Calculated properties

interstitial In in densified vitreous SiO2, charge +3, Fermi level at mid-gap, mean over cells' lowest sites | DFT (r2SCAN) (remark: not checked against measurements; the glass is a bond-switching model) | E_sol vs. bulk In: 5.53 eV | solution energy relative to a free In atom: 3.13 eV